DFT results

Within r2SCAN on HSE06 geometries, N on O's site next to Ta on Zr's site in monoclinic ZrO2 (space group P21/c) (charge -1, spin 1/2, on the O site with 4 Zr at a mean 2.21 Å, about C1 symmetry, nucleus: O with 2 Zr at 2.07 to 2.14 Å and 1 Ta at 2.10 Å, 2.1 Å from the atom with the most spin) (remark: in a test radical the isotropic part was over 25% off the all-electron value) is found to have an a_iso(¹⁷O) of 0.39 MHz and an anisotropic ¹⁷O hyperfine coupling constant b (A∥ = a + 2b) of -1.21 MHz.
A Ca–F defect pair (Ca_Al–F_O) in sapphire (aluminium oxide) (charge -1, spin 1/2, about C1 symmetry, nucleus: O with 4 Al at 1.86 to 1.98 Å, 1.91 Å from the atom with the most spin) was studied in HSE06 (remark: this charge is never the stable one), where its a_iso(¹⁷O) equals -56.0 MHz, its anisotropic ¹⁷O hyperfine coupling constant b (A∥ = a + 2b) equals -3.37 MHz, its ¹⁷O CQ equals 2.33 MHz, its nuclear quadrupole coupling asymmetry η equals 0.41, its net spin within the atom's Voronoi cell equals 0.029 electrons and its s contribution to the site's PAW-sphere spin magnetisation equals 0.006 electrons.
Within HSE06, a La–W defect pair (La_Zr–W_Hf) in HfZrO4 (hafnium zirconate) (space group No. 7) (polar orthorhombic phase, Hf and Zr in alternate (001) planes, charge -1, spin 1, about C1 symmetry, nucleus: O with 1 W at 2.06 Å, 2 Zr at 2.14 to 2.25 Å and 1 Hf at 2.26 Å, 2.06 Å from the atom with the most spin) is found to have an a_iso(¹⁷O) of 0.31 MHz, an anisotropic ¹⁷O hyperfine coupling constant b (A∥ = a + 2b) of 2.88 MHz, a ¹⁷O CQ of -2.67 MHz, a nuclear quadrupole coupling asymmetry η of 0.40, a net spin within the atom's Voronoi cell of 0.069 electrons and a p-projected spin magnetization within the atom's PAW sphere of 0.021 electrons.
Within HSE06, an Y–Y defect pair (Y_La–Y_La) in hexagonal lanthanum(III) oxide (charge -1, spin 1/2, about C1 symmetry, nucleus: O with 1 Y at 2.27 Å and 3 La at 2.33 to 2.46 Å, 4.62 Å from the atom with the most spin) (remark: the defect's images may have set the spin's place) is found to have an a_iso(¹⁷O) of -2.50 MHz, an anisotropic ¹⁷O hyperfine coupling constant b (A∥ = a + 2b) of -3.30 MHz, a ¹⁷O CQ of 0.92 MHz, a nuclear quadrupole coupling asymmetry η of 0.63, a net spin within the atom's Voronoi cell of 0.058 electrons and a p-projected spin magnetization within the atom's PAW sphere of 0.013 electrons.